Calculated properties

We ran r2SCAN on In$_{2}$GaTe$_{2}$Se (P-3m1, No. 164) (+3% biaxial strain in the (11-20) plane) and found that its a-axis length is 4.305 Å, its unit cell dimension c is 10.68 Å, its density ρ is 6.309 g cm⁻³, its mean nearest-neighbor separation is 2.978 Å, its minimum first-shell distance around In is 2.956 Å and its maximum first-shell bond length around indium is 3.095 Å.

We ran r²SCANh on Hg2Cd3SSe4 (Imm2) and found that its V/N is 28.2 Å³ per atom.